The reaction [C7H7N]H* + Hf(NMe2)4 → [C7H7N]Hf(NMe2)3* + HNMe2 (Hf(NMe2)4 = tetrakis(dimethylamido)hafnium) at a full inhibitor layer of p-toluidine (bound by toluidine + OH* → C7H8N* + H2O; 4.2 per nm²) on amorphous HfO2 with 6.7×10¹⁴ OH/cm² (1.19 nm² surface unit cell, gas-phase pressure of 10 Pa) was studied in transition-state theory on ωB97M-V//r²SCAN+rVV10 (remark: not checked against measurements; from a constrained structure, not a true saddle; one patch of a glass that a learned potential made; the final products' energy is unknown; with estimated vibrations), where its log10 of the site-normalized net reaction rate in s⁻¹ at 150 °C, with competing channels neglected equals -52.3, its log10 of the site-normalized net reaction rate in s⁻¹ at 250 °C, with competing channels neglected equals -43.8 and its log10 of the site-normalized net reaction rate in s⁻¹ at 350 °C, with competing channels neglected equals -38.0.
The reaction [C5H4N]* + Ru(tmm)(CO)3 → [C5H4N]Ru(tmm)(CO)2* + CO (Ru(tmm)(CO)3 = tricarbonyl(trimethylenemethane)ruthenium) at a full inhibitor layer of pyridine (bound by pyridine → C5H4N* + ½ H2; 4.7 per nm²) on pristine W(110) (1.48 nm² surface unit cell, gas-phase pressure of 10 Pa) was studied in transition-state theory on optB88-vdW//r²SCAN+rVV10 (remark: not checked against measurements; from a constrained structure, not a true saddle; other bonds change too; the final products' energy is unknown; with estimated vibrations), where its log10 of the site-normalized net reaction rate in s⁻¹ at 150 °C, with competing channels neglected equals -33.6.